Computed values

paramelaconite (Cu4O3) | r2SCAN | crystallographic density Dx: 6.06 g/cm^3 | atomization energy per atom: 4.09 eV/atom [expt.: density 6.04 g/cm³ (paramelaconite, tetragonal)]
LaSrLiAs2 (P6_3mc) | r2SCAN+rVV10 | volume per atom: 26.1 Å3/atom